{"compound": "CsCl-type RuSi", "space_group": "Pm-3m", "system": "Fe substituting for Si, 1 in 16", "method": "PBEsol", "remark": "doubtful", "substitution energy [eV]": 1.43}
{"compound": "Hf6IrSb2", "space_group": "P31m", "system": "Bi substituting for Sb, 1 in 6", "method": "SevenNet-0 (machine-learned potential)", "substitution energy [eV]": 0.87}
{"compound": "Ca4Ir", "space_group": "Pm-3m", "system": "Co substituting for Ir, 1 in 8", "method": "PBEsol", "substitution energy [eV]": 1.46}
{"compound": "Ga₇AlN₅As₃", "space_group": "P1", "system": "carbon-for-nitrogen substitution (C_N) (site 3 of 5), 1 in 10", "method": "PBEsol", "remark": "doubtful: it relaxed to a cell whose proportions differ from the given one's by over 8%", "substitution energy [eV]": 1.08}
{"compound": "Cs₂LiPO₄", "space_group": "Cmc2₁", "system": "platinum-for-lithium substitution (Pt_Li), 1 in 4", "method": "PBEsol", "substitution energy [eV]": 5.91}
{"compound": "KCdCl₃ (potassium trichlorocadmate)", "space_group": "Imma", "system": "zinc-for-cadmium substitution (Zn_Cd), 1 in 6", "method": "PBEsol", "substitution energy [eV]": 0.14}
{"compound": "Zr₅Ga₃O", "space_group": "P6₃/mcm", "system": "tin-for-zirconium substitution (Sn_Zr) (17-fold site), 1 in 20", "method": "PBEsol", "substitution energy [eV]": 1.59}
{"compound": "Ba₃SrAs", "space_group": "R3̄m", "system": "potassium-for-barium substitution (K_Ba), 1 in 21", "method": "PET-MAD-S 1.6 (machine-learned potential)", "substitution energy [eV]": 0.81}
{"compound": "Zr₁₀IrSb₅", "space_group": "C2", "system": "tantalum-for-zirconium substitution (Ta_Zr) (site 4 of 6), 1 in 20", "method": "r2SCAN", "substitution energy [eV]": 1.36}
{"compound": "K2NiF4-type dibarium stannate", "system": "gold-for-tin substitution (Au_Sn), 1 in 5", "method": "BLYP+D3(BJ)", "remark": "doubtful: it includes the strain energy of another functional's geometry", "substitution energy [eV]": 6.03}
{"compound": "HfTiInN", "space_group": "P-3m1", "system": "Zr substituting for Ti, 1 in 8", "method": "HSE06", "substitution energy [eV]": 0.06}
{"compound": "L10 AuCu", "system": "manganese-for-copper substitution (Mn_Cu), 1 in 16", "method": "PET-OMat-S (machine-learned potential)", "substitution energy [eV]": 0.04}
{"compound": "Mg₂AgGeTe₄", "space_group": "I4̄2m", "system": "silicon-for-germanium substitution (Si_Ge), 1 in 5", "method": "PET-OMAD-S (machine-learned potential)", "substitution energy [eV]": 0.09}
{"compound": "HfPd₃", "space_group": "Pm3̄m", "system": "zirconium-for-hafnium substitution (Zr_Hf), 1 in 8", "method": "MACE-MPA-0 (machine-learned potential)", "substitution energy [eV]": 0.31}
{"compound": "AgAl₅", "space_group": "P4/mmm", "system": "cadmium-for-aluminum substitution (Cd_Al) (site 1 of 3), 1 in 20", "method": "PBEsol", "remark": "doubtful", "substitution energy [eV]": 0.59}
{"compound": "RuPdP", "space_group": "F4̄3m", "system": "gold-for-palladium substitution (Au_Pd), 1 in 8", "method": "MS0", "remark": "doubtful: it includes the strain energy of another functional's geometry", "substitution energy [eV]": 1.19}
{"compound": "TaSn₃S₈", "space_group": "P2/m", "system": "selenium-for-sulfur substitution (Se_S) (site 1 of 4), 1 in 16", "method": "r2SCAN-L", "remark": "doubtful: it includes the strain energy of another functional's geometry", "substitution energy [eV]": 0.20}
{"compound": "Ga₃AlSb₄", "space_group": "C222₁", "system": "indium-for-aluminum substitution (In_Al), 1 in 4", "method": "HSE06", "remark": "doubtful: it includes the strain energy of another functional's geometry", "substitution energy [eV]": 0.19}
{"compound": "Cu₂AlBSe₄", "space_group": "I4̄", "system": "nickel-for-boron substitution (Ni_B), 1 in 4", "method": "PET-OMat-S (machine-learned potential)", "substitution energy [eV]": -0.06}
{"compound": "L12 TaRh₃", "space_group": "Pm3̄m", "system": "bismuth-for-tantalum substitution (Bi_Ta), 1 in 8", "method": "LDA", "remark": "doubtful: it includes the strain energy of another functional's geometry", "substitution energy [eV]": 2.54}
{"compound": "LiMnO₄ (lithium permanganate)", "space_group": "Cmcm", "system": "magnesium-for-lithium substitution (Mg_Li), 1 in 8", "method": "HSE06", "remark": "doubtful: it includes the strain energy of another functional's geometry", "substitution energy [eV]": -1.81}
{"compound": "SrCo₂Ga₃", "space_group": "Cmcm", "system": "iron-for-cobalt substitution (Fe_Co), 1 in 8", "method": "r2SCAN", "remark": "doubtful: the cells may be in different spin or electronic states, so their differences needn't come from the stated change", "substitution energy [eV]": -0.60}
{"compound": "Sr₂ZnGa₃Al₄", "space_group": "P4̄m2", "system": "cadmium-for-gallium substitution (Cd_Ga) (4-fold site), 1 in 12", "method": "r2SCAN+SOC", "substitution energy [eV]": 0.50}
{"compound": "CaZrIr₄Si₄", "space_group": "P4/mmm", "system": "palladium-for-iridium substitution (Pd_Ir), 1 in 12", "method": "PBEsol", "substitution energy [eV]": 0.42}